DFT results

r²SCAN, initial state alone predicts that Y₆WO₁₂ [R3̄] (element: O) has a site-averaged O 1s BE (initial-state approximation) of 526.18 eV and a site-to-site spread (max − min) of O 1s binding energies in the initial-state approximation of 1.00 eV.
r²SCAN, initial state alone predicts that La₅Ir₂O₁₂ [C2/m] (element: O) has a site-averaged O 1s BE (initial-state approximation) of 528.20 eV and a site-to-site spread (max − min) of O 1s binding energies in the initial-state approximation of 1.73 eV.